Simulation summary

1. U3RuRh2Sn3 in P-6, under biaxial strain of +1.5% in the (0001) plane, other dimensions fixed: PBEsol+SOC magnetic moment per atom 0.5 μB per atom